First-principles data

transition-state theory on optB88-vdW//r2SCAN+rVV10 (no better than guessing on published processes) predicts that the initial uptake of (ethylcyclopentadienyl)(pyrrolyl)ruthenium after the inhibitor acetylacetone (enol) (100 Pa; a full layer wherever it stays) on bare Ru(0001) vs. a-SiO2 (4.1 OH/nm²) (under 10 Pa of precursor) (remark: r2SCAN+rVV10 missed its lab check on sticking probabilities; first steps on ideal surfaces, not a film's selectivity; one patch of a glass that a learned potential made; the slab has a lower form; this approach missed its lab check on selectivity; uptake on Ru(0001) is rough; uptake on SiO2 is rough) has a log10 of the uptake selectivity for Ru(0001) over SiO2 (ratio of rates) at 150 °C of -16.3 and a log10 of the uptake selectivity for Ru(0001) over SiO2 (ratio of rates) at 350 °C of -10.7.